Computed values

Calculations on the Heusler GaNbNi2(110) surface [Fm-3m, #225] (outermost layer GaNbNi2, subsurface GaNbNi2) with DFT-r2SCAN yield a workfunction of 4.4 eV.